Computed values

Crystal & Space group & Method & Remark & net magnetization [μB/atom] \\
\hline
MgGaAlO4 & Imma & DFT-r2SCAN & - & 0.0 \\
Ba2VN3 & Cmce & DFT-r2SCAN & - & 0.0 \\
Gd2W4O15 & P21/c & DFT-r2SCAN & the magnetic order is undecided & 0.0 \\
Cs6AlSb3 & P21/m & r²SCAN+rVV10 & - & 0.0 \\
SrLaZnSbO6 & Pc & DFT-r2SCAN & - & 0.0 \\
BaNi3Co2O10 & Cmcm & r²SCAN+U+rVV10 & - & 0.0 \\
Nb3Ni2Si & Imma & DFT-r2SCAN & - & 0.0 \\
Ag2Nb3S6 & Cmc21 & DFT-r2SCAN & - & 0.0 \\
Zr2RhB5 & R-3m & DFT-r2SCAN & - & 0.0 \\
Ag4CuCd7In4Se15At & P1 & HSEsol & - & 0.0 \\
Ag10Te & P-3 & r²SCAN+rVV10 & - & 0.0 \\
CuGaSeS & I212121 & r²SCANh & - & 0.0 \\